Simulation summary

crystal	system	theory	remark	result
uncovered (110) face of molybdenum	C atom (in C2H5; bonded to 3 H and C, and to Mo of the surface; one of 2 alike) of the adsorbed product of the step ZnEt* → Zn* + Et* (earlier: ZnEt2 dissociates at its bond to Et), coverage 0.89 per nm²	r²SCAN ΔSCF on r²SCAN+rVV10 geometries	not checked against measurements; the product may have lower forms	C 1s binding energy plus adsorbate-free surface work function, minus the 1s binding energy of C bonded to 3 H and C in gaseous diethylzinc -0.60 eV; initial-state part of the C 1s shift (relative to C bonded to 3 H and C in gaseous ZnEt2, after adding the adsorbate-free surface's work function) 2.28 eV; final-state (screening) part of the C 1s shift (relative to C bonded to 3 H and C in gaseous ZnEt2, after adding the adsorbate-free surface's work function) -2.88 eV
uncovered (0001) face of ruthenium	C atom (bonded to H and 2 C, and to Ru of the surface; one of 2 alike) of intact adsorbed pyridine, coverage 0.99 per nm²	RPBE ΔSCF on r²SCAN+rVV10 geometries	not checked against measurements	core-level C 1s binding-energy shift (relative to C bonded to H and 2 C in gaseous pyridine, 1.39 and 1.39 Å from its heavy neighbours, after adding the adsorbate-free surface's work function) -1.51 eV